formula & symmetry & theory & result \\
\hline
CaPdCuAs2 & I-4m2 & r2SCAN & field gradient Vzz (Ca) -0.40 ×10²¹ V/m²; field gradient's asymmetry (Ca) 0.00; quadrupole coupling size (Ca) 0.394 MHz; highest NQR line (Ca) 0.084 MHz; field gradient Vzz (Cu) -0.05 ×10²¹ V/m²; field gradient's asymmetry (Cu) 0.00 \\
LiEuUF8 & I-4 & r²SCAN+U & field gradient Vzz (Li) 0.12 ×10²¹ V/m²; field gradient's asymmetry (Li) 0.18; quadrupole coupling size (Li) 0.119 MHz; highest NQR line (Li) 0.060 MHz \\
GeLa6Sn & P4/mmm, no. 123 & r2SCAN & field gradient Vzz (Sn) 0.97 ×10²¹ V/m²; field gradient's asymmetry (Sn) 0.00; field gradient Vzz (Ge) -0.82 ×10²¹ V/m²; field gradient's asymmetry (Ge) 0.00; quadrupole coupling size (Ge) 3.87 MHz; highest NQR line (Ge) 0.646 MHz \\
AsCl8H2Tl & P-1, no. 2 & r²SCAN+rVV10 & field gradient Vzz (H) 0.73 ×10²¹ V/m²; field gradient's asymmetry (H) 0.22; quadrupole coupling size (H) 0.051 MHz; highest NQR line (H) 0.041 MHz \\
As2Co2Rb & I4/mmm, no. 139 & r2SCAN & field gradient Vzz (Rb) -4.84 ×10²¹ V/m²; field gradient's asymmetry (Rb) 0.00; quadrupole coupling size (Rb) 15.6 MHz; highest NQR line (Rb) 7.80 MHz; field gradient Vzz (Co) -1.31 ×10²¹ V/m²; field gradient's asymmetry (Co) 0.00 \\
CaOs2P2 & I4/mmm, no. 139 & r2SCAN & field gradient Vzz (Ca) -2.01 ×10²¹ V/m²; field gradient's asymmetry (Ca) 0.00; quadrupole coupling size (Ca) 1.98 MHz; highest NQR line (Ca) 0.425 MHz; field gradient Vzz (P) 3.21 ×10²¹ V/m²; field gradient's asymmetry (P) 0.00 \\
Al2As3Ga & Cc, no. 9 & r2SCAN & field gradient Vzz (Ga) 0.164 ×10²¹ V/m²; field gradient's asymmetry (Ga) 0.90; quadrupole coupling size (Ga) 0.677 MHz; highest NQR line (Ga) 0.381 MHz \\
Ca2Pt3Zn & R-3m, no. 166 & r2SCAN & field gradient Vzz (Ca) -0.18 ×10²¹ V/m²; field gradient's asymmetry (Ca) 0.00; quadrupole coupling size (Ca) 0.181 MHz; highest NQR line (Ca) 0.039 MHz; field gradient Vzz (Zn) -7.41 ×10²¹ V/m²; field gradient's asymmetry (Zn) 0.00 \\
AgGe4Pt3Sr2 & P-4m2, no. 115 & r2SCAN & field gradient Vzz (Sr) 1.45 ×10²¹ V/m²; field gradient's asymmetry (Sr) 0.92; quadrupole coupling size (Sr) 10.7 MHz; highest NQR line (Sr) 1.65 MHz; field gradient Vzz (Ag) 4.21 ×10²¹ V/m²; field gradient's asymmetry (Ag) 0.00 \\
CdCl6KMn & C2/c, no. 15 & r²SCAN+U+rVV10 & field gradient Vzz (Mn) -3.82 ×10²¹ V/m²; field gradient's asymmetry (Mn) 0.08; quadrupole coupling size (Mn) 30.5 MHz; highest NQR line (Mn) 9.13 MHz \\
CaIr9Y2 & R-3m, no. 166 & r2SCAN & field gradient Vzz (Ca) 3.26 ×10²¹ V/m²; field gradient's asymmetry (Ca) 0.00; quadrupole coupling size (Ca) 3.22 MHz; highest NQR line (Ca) 0.690 MHz; field gradient Vzz (Y) 3.37 ×10²¹ V/m²; field gradient's asymmetry (Y) 0.00 \\
F6Ge2Sr & C2/m, no. 12 & r²SCAN+rVV10 & field gradient Vzz (Sr) -4.29 ×10²¹ V/m²; field gradient's asymmetry (Sr) 0.34; quadrupole coupling size (Sr) 31.7 MHz; highest NQR line (Sr) 5.23 MHz; field gradient Vzz (Ge) -17.8 ×10²¹ V/m²; field gradient's asymmetry (Ge) 0.25 \\
AgBi2NbO6 & P21/c & r2SCAN & field gradient Vzz (Nb) -4.19 ×10²¹ V/m²; field gradient's asymmetry (Nb) 0.39; quadrupole coupling size (Nb) 32.4 MHz; highest NQR line (Nb) 5.33 MHz \\
pentahydrite (MgSO4·5H2O) & - & r²SCAN+rVV10 & field gradient Vzz (S) 1.45 ×10²¹ V/m²; field gradient's asymmetry (S) 0.62; quadrupole coupling size (S) 2.44 MHz; highest NQR line (S) 1.30 MHz \\
Al3Ca3NiSi2 & P-62m, no. 189 & r2SCAN & field gradient Vzz (Si) -5.41 ×10²¹ V/m²; field gradient's asymmetry (Si) 0.00 \\
La2MnAu3Ge4 & P-4m2 & r2SCAN & field gradient Vzz (La) 4.69 ×10²¹ V/m²; field gradient's asymmetry (La) 0.29; quadrupole coupling size (La) 23.4 MHz; highest NQR line (La) 4.96 MHz; field gradient Vzz (Mn) -1.84 ×10²¹ V/m²; field gradient's asymmetry (Mn) 0.00 \\
Ca6FGa2N & Fm-3m, no. 225 & r2SCAN & field gradient Vzz (F) 0.00 ×10²¹ V/m² \\
As4Ni3PdTi2Zr & Pm, no. 6 & r2SCAN & field gradient Vzz (Zr) -2.75 ×10²¹ V/m²; field gradient's asymmetry (Zr) 0.34; quadrupole coupling size (Zr) 11.7 MHz; highest NQR line (Zr) 3.43 MHz \\
BaLaO6SrW & P222, no. 16 & r²SCAN+U & field gradient Vzz (La) 4.73 ×10²¹ V/m²; field gradient's asymmetry (La) 0.34; quadrupole coupling size (La) 23.5 MHz; highest NQR line (La) 4.99 MHz; field gradient Vzz (W) 14.9 ×10²¹ V/m²; field gradient's asymmetry (W) 0.61 \\
K(UO2)2(C2O4)2(OH)·2H2O & P2_1/m, no. 11 & r²SCAN+U & field gradient Vzz (K) 0.86 ×10²¹ V/m²; field gradient's asymmetry (K) 0.85; quadrupole coupling size (K) 1.25 MHz; highest NQR line (K) 0.696 MHz; field gradient Vzz (U) 110 ×10²¹ V/m²; field gradient's asymmetry (U) 0.12 \\
Ag3Ba3Pd & C2/m, no. 12 & r2SCAN & field gradient Vzz (Pd) 7.58 ×10²¹ V/m²; field gradient's asymmetry (Pd) 0.47; quadrupole coupling size (Pd) 121 MHz; highest NQR line (Pd) 34.9 MHz \\
MgPdZn & Imma & r2SCAN & field gradient Vzz (Mg) 0.58 ×10²¹ V/m²; field gradient's asymmetry (Mg) 0.51; quadrupole coupling size (Mg) 2.80 MHz; highest NQR line (Mg) 0.803 MHz; field gradient Vzz (Pd) -11.3 ×10²¹ V/m²; field gradient's asymmetry (Pd) 0.11 \\
AgAuF4 & C2/c, no. 15 & r²SCAN+rVV10 & field gradient Vzz (Ag) 6.92 ×10²¹ V/m²; field gradient's asymmetry (Ag) 0.41 \\
BaZnPb & P63/mmc & r2SCAN & field gradient Vzz (Ba) -1.00 ×10²¹ V/m²; field gradient's asymmetry (Ba) 0.00; quadrupole coupling size (Ba) 5.73 MHz; highest NQR line (Ba) 2.87 MHz; field gradient Vzz (Zn) 8.08 ×10²¹ V/m²; field gradient's asymmetry (Zn) 0.00 \\
B4MgO7 & Cmcm, no. 63 & r2SCAN & field gradient Vzz (Mg) 1.08 ×10²¹ V/m²; field gradient's asymmetry (Mg) 0.34; quadrupole coupling size (Mg) 5.21 MHz; highest NQR line (Mg) 1.53 MHz \\
AlEu2Pt4Si3 & P-4m2, no. 115 & r2SCAN & field gradient Vzz (Eu) 6.63 ×10²¹ V/m²; field gradient's asymmetry (Eu) 0.23; quadrupole coupling size (Eu) 145 MHz; highest NQR line (Eu) 42.9 MHz; field gradient Vzz (Al) -1.14 ×10²¹ V/m²; field gradient's asymmetry (Al) 0.04 \\
BiTeY & P4/nmm, no. 129 & r²SCAN+rVV10 & field gradient Vzz (Y) -0.94 ×10²¹ V/m²; field gradient's asymmetry (Y) 0.00; field gradient Vzz (Bi) -88.2 ×10²¹ V/m²; field gradient's asymmetry (Bi) 0.00; quadrupole coupling size (Bi) 900 MHz; highest NQR line (Bi) 150 MHz \\
CrF2SeSn & P4/mmm, no. 123 & r2SCAN & field gradient Vzz (F) 11.1 ×10²¹ V/m²; field gradient's asymmetry (F) 0.04 \\
C14H12BBrF4O2 & P-1, no. 2 & r²SCAN+rVV10 & field gradient Vzz (B) -0.094 ×10²¹ V/m²; field gradient's asymmetry (B) 0.81; quadrupole coupling size (B) 0.093 MHz; highest NQR line (B) 0.051 MHz; field gradient Vzz (Br) -73.5 ×10²¹ V/m²; field gradient's asymmetry (Br) 0.52 \\
Ac3N5S2Ta2 & I4/mmm, no. 139 & r2SCAN & field gradient Vzz (Ta) 34.3 ×10²¹ V/m²; field gradient's asymmetry (Ta) 0.00; quadrupole coupling size (Ta) 2631 MHz; highest NQR line (Ta) 564 MHz; field gradient Vzz (S) 3.07 ×10²¹ V/m²; field gradient's asymmetry (S) 0.00 \\
CaGaPdSn & R3m, no. 160 & r2SCAN & field gradient Vzz (Sn) 1.06 ×10²¹ V/m²; field gradient's asymmetry (Sn) 0.00 \\
Mo2Ni3Si & Amm2, no. 38 & r2SCAN & field gradient Vzz (Si) 2.22 ×10²¹ V/m²; field gradient's asymmetry (Si) 0.14 \\